1. amorphous oxide of In and Zn in the atomic ratio 1:3, O atom (neighbours Zn at 1.93 Å (which has 4 O), Zn at 1.93 Å (4 O), Zn at 2.05 Å (4 O), In at 2.12 Å (6 O)), melt-quench model no. 4, without defects, 1 eV smearing, energy calibration from the experimental ZnO peak position: LAK with a full core hole on r²SCAN geometries (remark: not checked against measurements; a learned potential made the glass) O K-edge absorption intensity at the top of peak 1 of 3 (as a cross section) 0.94 Mb, cross section at the 2nd of 3 maxima in the O K-edge NEXAFS 0.85 Mb, O K-edge absorption cross section at the 3rd of 3 peaks 0.46 Mb
2. SiCl2CH3 adsorbed on the Ir (111) facet: rev-vdW-DF2 (remark: this method missed its lab check) formation energy referenced to gas-phase CH4, SiH4, HCl and H2 -3.32 eV
3. Hf2CuGe4 (Cmcm), r2SCAN structure, axes c < a < b: LAK + Boltzmann transport with a constant relaxation time (remark: the same calculation in r2SCAN missed its lab check on Hall coefficients for a constant mean free path; a component's sign depends on the scattering that is assumed; so anisotropic that a polycrystal's value can lie far from the mean) ordinary low-field Hall coefficient R_H for B ∥ a at 295 K (negative for electrons) 9.97 ×10⁻¹⁰ m³/C, ordinary low-field Hall coefficient R_H for B ∥ b at 295 K (negative for electrons) -0.817 ×10⁻¹⁰ m³/C, weak-field ordinary Hall constant at 295 K for a c-axis field (positive if hole-like) 8.38 ×10⁻¹⁰ m³/C, orientationally averaged weak-field ordinary Hall coefficient at 295 K 5.84 ×10⁻¹⁰ m³/C
4. gas-phase dissociative ionization e⁻ + BMeCl → BCl⁺ + CH3 + 2 e⁻: CCSD(T)//ωB97X-D3(BJ) (remark: not checked against measurements) E_th (thermochemical, 0 K) 12.60 eV
5. 4H-SiC (P63mc), interstitial W: DD-RSH-CAM (remark: a lower state may be missing; this method missed its lab check on levels) full width at half maximum of the emission band at room temperature for electron capture at charge +2 0.47 eV
6. interface between fcc Ir(111) and MnP-type NiSi(010), stack order bottom → top, 13:3 coincidence-lattice match, strained by at most 2.6%, twist angle 3° between consecutive crystals' close-packed rows: r²SCAN (remark: an idealized interface) d_⊥ between lower Ir and upper NiSi 2.04 angstrom, shortest Ir-Si distance between the lower Ir and the upper NiSi 2.29 angstrom, shortest Ir-Ni distance between the lower Ir and the upper NiSi 2.48 angstrom
7. O-deficient site (V_O) with added H close to the a-SiO2/a-InGaZnO4 interface, 6.3 Å from interface 2 on the amorphous InGaZnO4 side: HSE (remark: one site in one model; an unsure charge correction; a lower structure may be missing; the passivant doesn't stay bonded at the defect; not checked against measurements) H binding energy relative to interstitial H 6.0 Å into a-InGaZnO4, positive if bound, E_F at the VBM of a-InGaZnO4 -0.07 eV, H binding energy relative to interstitial H 6.0 Å into a-InGaZnO4, positive if bound, E_F at midgap of a-InGaZnO4 -0.07 eV, binding energy (positive if bound) relative to interstitial H 6.0 Å into the amorphous InGaZnO4, Fermi level at the CBM of amorphous InGaZnO4 -0.07 eV
8. a 5-atom Ru cluster on Ag(111), lowest form found, unreacted with the surface: r²SCAN+rVV10 (remark: this method missed its lab check; its magnetic state differs between methods) energy gain per atom on clustering of isolated adatoms (positive if clustering is favorable) 1.61 eV, detachment energy of one atom to an isolated adatom 1.79 eV, energy per metal atom referenced to the bulk phase of the metal 2.38 eV, average binding energy per atom of the supported cluster, free-atom reference (positive = bound) 4.29 eV, dissociation energy into adsorbed 3-atom and 2-atom clusters 2.42 eV
9. aqueous-phase [Zn(C4H4O6)(H2O)5], octahedral, singlet, ligand bound by 1 carboxyl O, protonated at alcohol O ×2; ligand, in any protonation state: L-tartrate: ωB97M-V/SMD//B3LYP-D4 with no outer waters E_HOMO -9.807 eV, orbital energy of the possibly diffuse LUMO 0.432 eV, ΔE_solv (continuum model) -261.5 kJ mol⁻¹, electric dipole moment (μ) 23.06 D
10. a-InGaZnO (In:Ga:Zn = 3:1:2), O atom (bonded to 1 In, 2 Ga and 1 Zn at 1.85 to 2.36 Å), quenched structure 6, no defects: HSE06 on r²SCAN geometries (remark: such values missed their lab check; a learned potential made the glass) ¹⁷O QCC (C_Q) -2.87 MHz
11. slab model of the monoclinic HfO2 (011) surface (P21/c, free-standing, 8 cation layers), double-sided HF adsorption, 1 per side per 37 Å² cell: r²SCAN+rVV10 (remark: the same calculation in HSE06 missed its lab check; sensitive to the arrangement of H; the k-mesh can miss a band edge) ionisation energy from the bulk band edge (mean of both faces) 7.62 eV
12. the gas-phase reaction VBr4 + H2O → VBr3(OH) + HBr: r²SCAN-D4//PBE0-D3(BJ) (remark: not checked against measurements) ΔrH(298 K) 14.2 kJ mol⁻¹
13. reaction N2H4* + F* → NH2NH* + HF* on the Mo(111) surface: harmonic transition-state theory on RPBE//rev-vdW-DF2 log10(k_rev/s⁻¹) at 300 °C, per site at unit coverages 10.1
14. one potassium atom on an unsupported 1H-phase MoSe2 monolayer with one selenium vacancy on the upper side, transition-state structure for through-plane migration across the sheet: r²SCAN+rVV10 sheet deformation energy 5.79 eV
15. BaPtSi (P213), cell and coordinates from the r²SCAN meta-GGA: GGA-PBEsol v_F (Fermi-surface average) 4.90 ×10⁵ m/s
16. first transition state in the aqueous cleavage of the Si-H bond of Si(GeH3)2(SiH3)-H (a cluster model of SiGe) by HF2⁻, 3 further explicit waters, etchant at 1 mol/L, associative path; at this point: Si-F forms and 2 H transfers: B3LYP-D4/C-PCM silicon–hydrogen separation along the bond to the leaving group 1.486 angstrom, magnitude of the imaginary vibrational frequency 94 cm-1, forming Si–F bond distance 2.076 angstrom, angle of the bond being formed to the leaving-group bond 83 °